Computed values

BEEF-vdW gives the V_Se^× defect (next to 4 Pd) in Pd5CuSe8 (I-4m2, no. 119) (28-atom host supercell, chemical potentials taken from the elemental phases) (remark: doubtful: it includes the strain energy of another functional's geometry) an energy of formation of 1.01 eV. HSE06 predicts that a (110)-oriented ordered FeGa0.2Al0.8 surface (P4/mmm, no. 123) (thickness t = 8.1 Å) (remark: doubtful: it includes the strain energy of another functional's geometry) has a surface energy per unit area of 0.51 J m⁻². sX-LDA predicts that a (010)-oriented Sc2Ga3AlN6 surface (Cmmm, no. 65) (thickness t = 19.2 Å) has an ionization energy of 4.33 eV. HSE06 predicts that a (0001)-oriented Na3ScBr6 surface (P-31c, no. 163) (thickness t = 6.5 Å) has an ionization energy of 7.24 eV. rVV10 gives an isolated sheet of Y2CBr2 (R-3m, no. 166) (3 ML) an E_vac − E_CBM of 4.89 eV. LDA predicts that a neutral In vacancy in In2GaAl3Sb6 (P-4m2) (24-atom cell, from the pure elements) (remark: doubtful: it includes the strain energy of another functional's geometry) has an energy of formation of 2.79 eV. PBEsol gives In4AlN2As3 (R3m, no. 160) a minimum optical phonon frequency ω_min at the Γ point (imaginary modes negative) of 28.68 1/cm. MS-PBEl predicts that the V_Ag^× defect (site 3 of 3) in Ba2Ag4Bi3Sb (P-4m2, no. 115) (30-atom supercell) has an electronic density of states near the Fermi level (within about 0.4 eV) of 0.396 states/eV per atom. HSE06 predicts that YIn7P8 (P4/mmm, no. 123) (two widely spaced dopants) has an electronic density of states near the Fermi level (within about 0.4 eV) of 0.389 states/eV per atom. PBEsol+DMFT gives a (110) slab of RuCo2Al (~8 Å thick, outermost Al replaced by Ga) a computed band gap of 0.00 eV. PBEsol gives the Pb_As defect in Y5As3 (P-31m, no. 162) (1-in-18 replacement) a substitutional energy of 1.83 eV. r²SCAN gives Ca2LaZn3 (P4/mmm) a formation energy of -0.26 eV atom⁻¹. LDA gives the Ru_Ir defect in IrPt2 (P-3m1, no. 164) (1-in-9 replacement) (remark: doubtful: it includes the strain energy of another functional's geometry) a substitutional energy of -0.13 eV. HSE06 predicts that a (10-10)-oriented Cu4Al surface (P-3m1, no. 164) (thickness t = 9.1 Å) has a work function Φ of 4.39 eV. MGGAC predicts that La3ScPd12 (P4/mmm, no. 123) has an electronic density of states near the Fermi level (within about 0.4 eV) of 0.321 states/eV per atom. r²SCAN predicts that a (110)-oriented Mn2ZnGa surface (Fm-3m, no. 225) (thickness t = 6.2 Å) has a net magnetic moment μ of 2.02 μB/atom. PBEsol predicts that NiPt (P3m1, no. 156) has an a-axis length of 2.674 Å, a unit-cell parameter c of 12.64 Å, a mass density of 16.16 g cm⁻³, a mean nearest-neighbor separation of 2.535 Å and a minimum interatomic distance of 2.417 Å. r²SCAN predicts that MnRu15Si8 (Cm, no. 8) has an electronic density of states near the Fermi level (within about 0.4 eV) of 0.702 states/eV per atom, a spin polarization near E_F of -0.31 % and a largest local spin magnetic moment μ_spin of 3.231 μB. PET-OMat-S (machine-learned potential) gives W3MoC4 (Imm2) a formation energy of -0.19 eV atom⁻¹. HSE06 gives the Cl_O defect (site 4 of 4) in SrCaSn2O6 (Pmn2_1, no. 31) (1-in-24 replacement) (remark: doubtful: it includes the strain energy of another functional's geometry) a substitutional energy of 4.34 eV. PBEsol gives the La_Y defect (3-fold site) in Y2PTe (R3m, no. 160) (1-in-14 replacement) an electronic density of states near the Fermi level (within about 0.4 eV) of 0.431 states/eV per atom. r2SCAN+D3(BJ) predicts that ZrVAt6 (P-31m) has a largest local spin magnetic moment μ_spin of 2.559 μB. revM06 predicts that BaBe2N2 (I4/mcm, no. 140) has a computed max. energy gap near E_F of 3.750 eV and a computed E_LUMO − E_HOMO of 3.750 eV. r²SCAN gives a (110)-oriented TiAuZn2 surface (F-43m, no. 216) (thickness t = 4.4 Å) a work function Φ of 4.39 eV. r²SCAN predicts that a (110)-oriented RhPdNiAl surface (F-43m, no. 216) (thickness t = 8.4 Å) has a net magnetic moment μ of 0.29 μB/atom. r²SCAN gives TiV3C2AsP (Cm, no. 8) a mass density of 5.849 g cm⁻³, a mean nearest-neighbor separation of 2.172 Å, an a-axis length of 23.00 Å, a lattice constant b of 3.112 Å, a unit-cell parameter c of 5.397 Å and a conventional-cell β of 103.6 degrees. r2SCAN+rVV10 gives Sc2AlNbO7 (Cm, no. 8) a volume per atom of 12.9 Å^3/atom. HSE06 gives a (10-10)-oriented NiAs-type AlP surface (thickness t = 12.4 Å) (remark: doubtful: it includes the strain energy of another functional's geometry) a surface energy per unit area of 1.17 J m⁻². r²SCAN gives RbKNaSb (P-3m1, no. 164) a formation energy of -0.57 eV atom⁻¹. r2SCAN+SOC gives a (100)-oriented BaSr3Pd surface (I4mm, no. 107) (thickness t = 6.0 Å) (remark: doubtful: it includes the strain energy of another functional's geometry) a surface energy per unit area of 0.38 J m⁻². r²SCAN predicts that a (10-10)-oriented Y3As2Bi surface (P-3m1, no. 164) (thickness t = 10.7 Å) has an electronic density of states near the Fermi level (within about 0.2 eV) of 0.216 states/eV per atom. GAM gives the Y_i^× defect in CaYZn4 (Immm, no. 71) (24-atom host supercell, chemical potentials taken from the elemental phases) (remark: doubtful: it includes the strain energy of another functional's geometry) an energy of formation of 2.28 eV.